Computed values

[HSE06] monoclinic ZrO2 (P21/c), C on O's site next to Ca on Zr's site, charge -1, spin 1/2, on the O site with 3 Zr at a mean 2.09 Å, about C1 symmetry, nucleus: Zr with 7 O at 2.05 to 2.27 Å, 3.13 Å from the atom with the most spin: ⁹¹Zr quadrupole coupling constant C_Q = -23.7 MHz, electric field gradient asymmetry parameter = 0.88, ∫(ρ↑ − ρ↓) dV over the atom's Voronoi cell = 0.012 electrons, spin-up minus spin-down s occupation in the atom's PAW sphere = 0.004 electrons, PAW-sphere p spin population of the atom = 0.001 electrons, integrated d spin density inside the atomic PAW sphere = 0.008 electrons
[DD-PBE0 on HSE06 geometries] HfZrO4 (Pc), Sc on Hf's site next to Sr on Hf's site, polar orthorhombic phase, Hf and Zr in alternate (001) planes, charge 0, spin 1/2, about C1 symmetry, nucleus: Zr with 7 O at 2.01 to 2.29 Å, 4.04 Å from the atom with the most spin (remark: a lower, rearranged state exists): ⁹¹Zr quadrupole coupling constant C_Q = 24.5 MHz, ∫(ρ↑ − ρ↓) dV over the atom's Voronoi cell = 0.009 electrons